Calculated properties

We ran r2SCAN+rVV10 on K3CeU2S6 (space group No. 12) and found that its distance to the convex hull is 0.0 meV per atom, its cohesive energy of the solid is 5.03 eV/atom, its ρ is 4.70 g/cm3 and its formation energy with SOC is -1.885 eV/atom.